First-principles data

* WP in P-6m2: r2SCAN volumetric mass density 12.34 g/cc, energy above the convex hull of competing phases -94 meV per atom, atomisation energy per atom 6.10 eV atom⁻¹, DOS at EF 0.36 per eV per atom [experiment: WP (MnP-type, Pnma): density 12.3 g/cm³]